Simulation summary

Formula  Symmetry  Functional  CIE 1976 lightness  Redness (a*)  CIELAB b* (+ yellow, − blue)  C*
rhombohedral CaPdAgZn intermetallic  R3m, no. 160  DFT (r2SCAN)  84  -1  17  17
rhombohedral Nb6C3N  R3, no. 146  DFT (r2SCAN)  79  0.00  3  3
tetragonal Ru2BaGe2B  P4/mmm, no. 123  DFT (r2SCAN)  71  3  10  10
monoclinic hafnium zirconium silicide Hf3ZrSi4  Pm, no. 6  DFT (r2SCAN)  75  2  6  6
monoclinic Ba2Ni2In3 intermetallic  C2/m, no. 12  DFT (r2SCAN)  77  0.00  5  5
orthorhombic TiVCo intermetallic  Cmcm, no. 63  DFT (r2SCAN)  79  2  0.00  2
tetragonal Cu4Sr2Ge3Si  P-4m2, no. 115  DFT (r2SCAN)  79  -1  30  30
tetragonal Ba2Ag3In5 intermetallic  P-4m2, no. 115  DFT (r2SCAN)  82  -2  3  3
monoclinic NiS2 (nickel disulphide)  P21/c, no. 14  r²SCAN+rVV10  66  0.00  2  2
tetragonal Ba2Pt3ZnGa4 intermetallic  P-4m2, no. 115  DFT (r2SCAN)  82  -7  8  11
MgGa5Al  P4/mmm  DFT (r2SCAN)  93  0.00  -1  1
tetragonal magnesium iridium phosphide Mg2Ir2P  P4/mbm, no. 127  DFT (r2SCAN)  74  0.00  2  2
cubic barium mercury fluoride BaHg4F12  Im-3m, no. 229  DFT (r2SCAN)  20  31  20  37
tetragonal europium scandium tin oxide Eu2Sc2Sn2O  I4/mmm, no. 139  DFT (r2SCAN)  70  -2  4  5
orthorhombic Ba3PtAu intermetallic  Cmmm, no. 65  DFT (r2SCAN)  71  0.00  36  36
rhombohedral W7Co6 intermetallic  R-3m, no. 166  DFT (r2SCAN)  81  1  1  2
monoclinic Au3GaAl2 intermetallic  P21/m, no. 11  DFT (r2SCAN)  83  0.00  -1  1
rhombohedral Gd2CCl  R-3m, no. 166  DFT (r2SCAN)  55  3  -6  7
hexagonal yttrium tantalum boride YTa2B6  P6/mmm, no. 191  DFT (r2SCAN)  75  1  1  2
tetragonal magnesium rhodium platinum boride Mg2Rh5PtB2  P4/mbm, no. 127  DFT (r2SCAN)  81  -1  4  4
tetragonal magnesium cobalt germanide MgCo2Ge2  I4/mmm, no. 139  DFT (r2SCAN)  70  11  0.00  11
tetragonal Y2AuAl intermetallic  P4/mmm, no. 123  DFT (r2SCAN)  80  0.00  7  7
orthorhombic CaPtCd2 intermetallic  Pnma, no. 62  DFT (r2SCAN)  80  4  10  10
tetragonal HfZr2Pt intermetallic  P4/mmm, no. 123  DFT (r2SCAN)  84  -2  10  10